Calculated properties

Silicon interstitial migration in hexagonal boron nitride (+2 charge state) was studied in r²SCAN, where its (0 0 1) in-plane migration barrier equals 0.51 eV. A self-trapped electron polaron in Mg3SSe2 (Cc) was studied in r²SCAN+rVV10 (remark: no self-trapped carrier was found), where its polaron stabilization energy equals 0.00 eV.